DFT results

Compound & Case & Method & Remark & Ga-69 isotropic HFCC [MHz] & Principal ⁶⁹Ga hyperfine coupling constant of smallest magnitude [MHz] & Principal ⁶⁹Ga HFCC (middle in magnitude) [MHz] & ⁶⁹Ga hyperfine tensor eigenvalue of greatest magnitude [MHz] \\
\hline
amorphous InGaZnO$_4$ with a low mass density of 5.53 g cm⁻³ & Ga atom (neighbours O at 1.82, 1.84, 1.85 and 1.85 Å; nearest metal In at 3.03 Å; 4.74 Å from the defect) at an O vacancy with one H 2.3 Å away (charge 0; as H on metal; the missing O was bonded to 1 Ga and 2 Zn; the metals nearest to the vacant site are Ga at 1.6 Å, Zn at 2.0 Å, Zn at 2.7 Å, Ga at 3.0 Å and Ga at 3.7 Å) & HSE06 on r2SCAN geometries & not checked against measurements; a learned potential made the glass; the structure isn't a minimum in HSE06; it may ionize in a larger cell; this method's Ga and In couplings were 30 to 70% too small in two measured radicals; the isotropic part lacks core polarization; this form is never the stable one in HSE06 & 45.5 & 43.6 & 43.7 & 49.2 \\
amorphous In-Ga-Zn oxide (In:Ga:Zn = 1:4:1) & Ga atom (neighbours O at 1.86, 1.88, 1.90, 2.05 and 2.10 Å; nearest metal Zn at 3.08 Å; 4.56 Å from the defect) at an O vacancy with one H 3.7 Å away (charge 0; as H on metal; the missing O was bonded to 3 Ga; the metals nearest to the vacant site are Ga at 1.5 Å, Zn at 2.1 Å, Ga at 2.6 Å, Ga at 3.1 Å and In at 4.0 Å) & r2SCAN meta-GGA & not checked against measurements; a learned potential made the glass; this method's Ga and In couplings were 30 to 70% too small in two measured radicals; the isotropic part lacks core polarization; this form is never the stable one in HSE06 & 25.1 & 24.1 & 24.6 & 26.6 \\
amorphous In-Ga-Zn oxide (In:Ga:Zn = 2:3:1) & Ga atom (neighbours O at 1.84, 1.87, 1.88 and 1.88 Å; nearest metal Ga at 3.23 Å; 4.31 Å from the defect) at an O vacancy with one H 4.0 Å away (charge 0; as H on metal; the missing O was bonded to 2 In and 2 Ga; the metals nearest to the vacant site are In at 1.7 Å, Zn at 1.8 Å, Ga at 2.2 Å, Ga at 3.2 Å and Ga at 3.6 Å) & LAK on r2SCAN geometries & not checked against measurements; a learned potential made the glass; it may ionize in a larger cell; the isotropic part lacks core polarization; this form is never the stable one in HSE06 & 102 & 99.0 & 99.0 & 109 \\